PBEsol run on ZnMgSiO4 (I2_12_12_1), In atom occupying a Zn lattice site (In_Zn), 1/4 substitution finished: energy of substitution = 1.74 eV
PBE+D3(BJ) run on Sn2S2SeTe (P3m1), Ga substituting for Sn (next to 3 S and 3 Te), under +1% of biaxial strain in the (0001) plane (on the ordered crystal's own axes), 25% Ga finished: density of states within about 0.4 eV of the Fermi energy = 0.253 states/eV per atom
PBE run on fcc Ca finished: density of states within about 0.2 eV of the Fermi energy = 1.241 states/eV per atom
r²SCAN run on SnIn3Au2 (R3m), Cd atom occupying a Sn lattice site (Cd_Sn), 1/4 substitution finished: length of lattice vector a = 4.665 Å, c = 22.86 Å, ⟨d⟩ from the doped site to its 4 NNs = 2.868 Å, ΔV/V (per-atom volumes) = -0.772 %
PBEsol run on InZr2N (P6_3/mmc), Hf atom occupying a Zr lattice site (Hf_Zr), 1/16 substitution finished: energy of substitution = 0.10 eV
PBE+D3(BJ) run on ReMoS4 (Cm), nanosheet, 1-layer slab finished: cleaving energy = 0.58 J/m²
LDA run on Cr2Cl3Br3 (R3), nanosheet, 2-layer stack (remark: doubtful) finished: EA = 4.88 eV
AM05 run on SiGeN2O (P2_1), As atom occupying an O lattice site (As_O), dopant: As, 25% finished: net magnetic moment of the simulation cell (spin only) = 1 μB, largest local magnetic moment (spin contribution) = 0.309 μB